DFT results

## tetragonal (P42/nmc) HfO2 with Al on 6.25% of the cation sites and compensating vacancies on 1.56% of the O sites, clamped to the polar phase's (001) plane at -3% biaxial strain, in its own lowest orientation, one quasi-random Hf30Al2O63 cell
r2SCAN+rVV10 results
remark: the tetragonal cell is distorted, and is tetragonal only on average
average Born effective charge of Al: 3.08 e
average Born effective charge of Hf: 5.17 e
average Born effective charge of O: -2.56 e

## InGaZnO4 (R3m) with Sb on 11.1% of the In sites (1.4×10²¹ cm⁻³), crystal with Ga and Zn in separate layers, periodic array of neutral dopants, at the undoped r2SCAN lattice, no spin-orbit coupling
r2SCAN results
remark: not checked against measurements
EV(doped) − EV(undoped) with the host cores aligned: -0.003 eV
fraction of spectral weight preserved at the valence band edge: 99 %
VBM weight on Sb: 0.0 %